Formula	Space group	Method	Electronic density of states near the Fermi level (within about 0.2 eV) [states/eV per atom]	Spin polarization P close to the Fermi level [%]	Highest spin magnetic moment among all atomic sites [Bohr magnetons]
CoPdNi₂In	P3m1, no. 156	AM05	1.295	-70.72	1.849